Crystal & Symmetry & Theory & V/N [Å³ per atom] \\
\hline
rhombohedral W$_2$TaN$_3$ & R32 & DFT-PBEsol & 10 \\